Calculated properties

According to PBE+D3(BJ), an ultrathin sheet of HfZrS4 (P2/m, No. 10) (3-layer) has a direction-averaged hole mass mh (harmonic mean) of 0.267 m0.
At the DFT-PBE level, Y4Ga3AlN8 (Pm) shows a direction-averaged hole mass mh (harmonic mean) of 1.796 m0.
According to r2SCAN+rVV10, an ultrathin sheet of BiSbTe3 (R3m, No. 160) (3-layer) has a direction-averaged hole mass mh (harmonic mean) of 0.564 m0.
According to SCAN, an ultrathin sheet of GaTeCl (Pnnm, No. 58) (1L nanosheet) has a direction-averaged hole mass mh (harmonic mean) of 0.295 m0.
At the DFT-PBEsol level, In3Al2GaN6 (C2/m) shows a direction-averaged hole mass mh (harmonic mean) of 0.569 m0.
At the DFT-PBE level, Sc2AlGaO6 (Cm, No. 8) (remark: doubtful) shows a direction-averaged hole mass mh (harmonic mean) of 2.177 m0.
According to PBEsol+D3(BJ), Sb3GaSeS3Te2 (Cm, No. 8) has a direction-averaged hole mass mh (harmonic mean) of 0.493 m0.
At the DFT-PBE level, an ultrathin sheet of WSSe (Cm, No. 8) (2-layer) shows a direction-averaged hole mass mh (harmonic mean) of 0.844 m0.
According to PBE+D3, K2Na3Ag3Se4 (Cm) (remark: doubtful) has a direction-averaged hole mass mh (harmonic mean) of 0.850 m0.
According to DFT-PBE, NaScSTe (R3m, No. 160) has a direction-averaged hole mass mh (harmonic mean) of 0.339 m0, an isotropic shear modulus μ (Hill approximation) of 25.66 GPa, a Hill Young's modulus EH of 63.83 GPa, an elastic stiffness constant C11 of 88.52 GPa and an elastic stiffness constant C12 of 23.85 GPa.
According to vdW-DF-cx, boron nitride (BN) (P-6m2, No. 187) (remark: doubtful) has a direction-averaged hole mass mh (harmonic mean) of 0.910 m0.
According to rev-vdW-DF2, a sheet of WSeTe (P63mc) (2 layers) has a direction-averaged hole mass mh (harmonic mean) of 0.578 m0.